Simulation summary

LAK on r2SCAN geometries run on a-InGaZnO4, Ga atom (bonded to 4 O; 3.91 Å from the defect) at an O vacancy holding one H (charge -1; as H on metal; the missing O was bonded to 3 In and 1 Ga; nearest metals Ga at 1.5 Å, Zn at 1.9 Å, Ga at 2.2 Å, Zn at 3.2 Å and Ga at 3.3 Å) (remark: such values missed their lab check; a learned potential made the glass; metals trap two of the electrons, and in HSE06 such forms are almost never as stable as charge +1) finished: C_Q(⁷¹Ga) = 21.4 MHz